Calculated properties

Q: What does GGA-PBEsol give for the (100) surface of AgAl3 (space group Pmmn) (5.8 Å film)?
A: The calculated energy band gap is 0.0 eV.

Task: estimate the vdW-DF-C09 result for a substitutional potassium impurity at the tungsten site (K(W)) in orthorhombic WAlO₄ (space group #65) (1 in 4).
Answer: density of states within about 0.4 eV of the Fermi energy 0.059 states/eV per atom

Task: estimate the HISS result for a sheet of In3SeF7 (remark: doubtful).
Answer: ionization potential (IP) 8.8 eV

Q: What does HSE give for chalcopyrite silver gallium telluride?
A: The calculated maximum bandgap in the neighbourhood of the Fermi energy is 1.182 eV and the calculated electronic gap between occupied and empty levels is 1.182 eV.
In the lab, it shows a band gap of 1.32 eV (chalcopyrite, 300 K).

Task: estimate the GGA-PBEsol result for tetragonal HgMgSe₂ (space group #122).
Answer: C44 21.13 GPa, VRH Poisson's ratio 0.366, longitudinal wave velocity of the polycrystalline aggregate 3.436 km s⁻¹, polycrystalline shear wave velocity 1.577 km s⁻¹ and Debye temperature Θ_D from the average sound velocity 175.3 K

Q: What does r²SCAN give for a neutral carbon vacancy defect (Vac(C)) (next to 1 Ge and 3 Si) in monoclinic GeSi₃C (space group #8) (40-atom cell, from the pure elements)?
A: The ΔE_f is -0.9 eV.

Q: What does GGA-PBEsol give for monoclinic ZnV₂O₆ (zinc metavanadate) (space group #5)?
A: The a-axis lattice constant is 9.783 Å, the unit cell dimension b is 3.599 Å, the lattice constant c is 6.737 Å, the theoretical density is 3.717 g/cc, the avg. NN distance r_NN is 1.737 Å and the angle β between the conventional lattice vectors a and c is 97.44 °.
In the lab, ZnV2O6 (C2) shows a density of 4.38 g/cm³ (single crystal, X-ray density).

Q: What does r²SCAN give for the (10-10) surface of Zr3PtPd2Zn3 (space group P-62m) (6.2 Å film)?
A: The density of states within about 0.2 eV of the Fermi energy is 0.956 states/eV per atom.

Task: estimate the r²SCAN+D3(BJ) result for a monoclinic Ca₂ZnGa₆(110) slab (space group #12) (15.1 Å film) (remark: doubtful: it includes the strain energy of another functional's geometry).
Answer: specific surface energy 1.1 J m-2

Task: estimate the r²SCAN result for a substitutional mercury impurity at the gallium site (Hg(Ga)) (next to 3 Pd, 2 Pt and 6 Ti) in hexagonal Ti₂PtPdGa₂ (space group #187) (6.25% Hg).
Answer: density of states within about 0.4 eV of the Fermi energy 0.623 states/eV per atom

Q: What does r²SCAN+SOC give for orthorhombic HfTiNbSi₆ (space group #44) (remark: doubtful: it includes the strain energy of another functional's geometry)?
A: The E_form is -0.3 eV atom⁻¹.

Task: estimate the GGA-PBEsol result for tetragonal ScTi₂PtN (space group #140).
Answer: density of states within about 0.2 eV of the Fermi energy 0.453 states/eV per atom, G_VRH 96.29 GPa, Hill Young's modulus E_H 247.2 GPa, C11 326.1 GPa, C12 117.0 GPa and C13 130.1 GPa

Q: What does PET-OMAD-S (machine-learned potential) give for a neutral aluminum vacancy defect (Vac(Al)) in monoclinic Hf₅AlSn₂ (space group #15) (32-atom cell, from the pure elements)?
A: The ΔE_f is 3.0 eV.

Task: estimate the r²SCAN+SOC result for a trigonal Y₃PtZn₂(112̄0) slab (space group #164) (9.8 Å film).
Answer: electron work function 3.5 eV

Q: What does N12 give for a rhombohedral Hg₃ZnTe₄(112̄0) slab (space group #160) (4.5 Å film)?
A: The CBM depth below vacuum is 3.4 eV.

Task: estimate the GGA-PBEsol result for a substitutional magnesium impurity at the gallium site (Mg(Ga)) in tetragonal GaNbO₄ (gallium niobate) (space group #82) (1 in 4).
Answer: a-axis lattice constant 6.012 Å, lattice constant c 8.507 Å, mean distance between the dopant and its 4 nearest neighbours 1.935 Å and volumetric strain based on volume per atom 2.627 %

Q: What does GGA-PBEsol give for tetragonal IrGaO₄ (space group #109)?
A: The E_form is -1.3 eV atom⁻¹.

Task: estimate the r²SCAN+SOC result for triclinic GeSiC (space group #1) (remark: doubtful).
Answer: density of states within about 0.4 eV of the Fermi energy 0.119 states/eV per atom

Task: estimate the GGA-PBEsol result for a substitutional gallium impurity at the boron site (Ga(B)) in orthorhombic Fe₄CoB₂Si (space group #69) (1 in 8) (remark: doubtful: it relaxed to a cell whose proportions differ from the given one's by over 8%).
Answer: substitutional energy 2.1 eV

Task: estimate the GGA-PBEsol result for a neutral Ti interstitial in cubic Rb2TiF6 (space group Fm-3m) (36-atom cell, from the pure elements).
Answer: ΔE_f 1.4 eV

Task: estimate the GGA-PBEsol result for a neutral gold vacancy defect (Vac(Au)) (site 3 of 5) in tetragonal Au₁₄AgAl (space group #123) (32-atom cell).
Answer: density of states within about 0.4 eV of the Fermi energy 0.295 states/eV per atom

Q: What does LDA give for RhIn4 (space group P4/mmm)?
A: The density of states within about 0.2 eV of the Fermi energy is 0.531 states/eV per atom.

Q: What does SevenNet-l3i5 (machine-learned potential) give for a tetragonal Ta₃NbMn₂(101) slab (space group #123) (11.7 Å film)?
A: The specific surface energy is 2.2 J m-2.

Task: estimate the GGA-PBEsol result for a substitutional molybdenum impurity at the titanium site (Mo(Ti)) (site 1 of 2) in rhombohedral HfTi₂Cr₂N₅ (space group #160) (1 in 8).
Answer: density of states within about 0.4 eV of the Fermi energy 0.464 states/eV per atom, degree of spin polarisation around E_F 19.38 %, net magnetic moment of the simulation cell (spin only) 18.91 Bohr magnetons and largest local magnetic moment (spin contribution) 2.192 Bohr magnetons

Q: What does sX-LDA give for rhombohedral Sr₂NH (strontium nitride hydride) (space group #166)?
A: The calculated direct gap E_g,dir is 2.318 eV.

Task: estimate the GGA-PBEsol result for a substitutional palladium impurity at the tin site (Pd(Sn)) (10-fold site) in rhombohedral Ni₂AuSn₄ (space group #166) (1 in 16).
Answer: density of states within about 0.4 eV of the Fermi energy 0.392 states/eV per atom

Q: What does r²SCAN give for the (100) surface of Cs2IrClBr5 (space group I4mm) (11.0 Å film)?
A: The largest local magnetic moment (spin contribution) is 0.640 Bohr magnetons, the density of states within about 0.2 eV of the Fermi energy is 0.724 states/eV per atom and the degree of spin polarisation around E_F is -93.60 %.

Task: estimate the GGA-PBEsol result for a neutral aluminum antisite on the gallium site (Al(Ga)) in a sheet of GaAlSe₃ (30-atom cell) (remark: doubtful).
Answer: ionization potential (IP) 6.2 eV

Q: What does vdW-DF3-opt2 give for a monoclinic Pb₄SnSTe₄(010) slab (space group #8) (9.1 Å film) (remark: doubtful: it includes the strain energy of another functional's geometry)?
A: The specific surface energy is 0.4 J m-2.

Q: What does GGA-PBEsol give for a substitutional niobium impurity at the scandium site (Nb(Sc)) (8-fold site) in hexagonal Sc₅Ge₃ (space group #193) (5% Nb)?
A: The density of states within about 0.4 eV of the Fermi energy is 0.709 states/eV per atom.

Q: What does PBEsol+DMFT give for the (101) surface of Ti3Fe2Al (space group P4/mmm) (8.3 Å film)?
A: The largest screened d-shell local moment in the paramagnetic phase is 0.367 Bohr magnetons, the instantaneous d-shell moment (maximum over sites) is 1.790 Bohr magnetons and the QP mass enhancement is 1.303.

Task: estimate the HSE result for a substitutional gallium impurity at the aluminum site (Ga(Al)) in tetragonal La₂Ni₄AlP₃ (space group #115) (1 in 4).
Answer: substitutional energy 0.1 eV